r2SCAN+D3(BJ)-ATM predicts that Ba2Sr2SbBr5 in Immm has an ε∞ (isotropic average) of 3.917 and a static refractive index n(0) averaged over directions of 1.979.
MACE-MPA-0 (machine-learned potential) gives TlCdInI6 in P312, #149 a formation enthalpy of -0.71 eV atom⁻¹.